Crystal & Symmetry & Method & Shear modulus μ [GPa] & Elastic modulus (E) [GPa] & Lateral contraction ratio ν & Calculated density [g/cm^3] & Bulk modulus (K) [GPa] & Ranganathan–Ostoja-Starzewski anisotropy index \\
\hline
La$_{2}$Cu$_{2}$O$_{5}$ & Pbam & r2SCAN & 61.1 & 159 & 0.30 & 7.22 & 135 & 0.66 \\
Ti$_{3}$Co$_{4}$Zn & R$\bar{3}$m & r2SCAN & 92.7 & 235 & 0.27 & 7.28 & 167 & 0.12 \\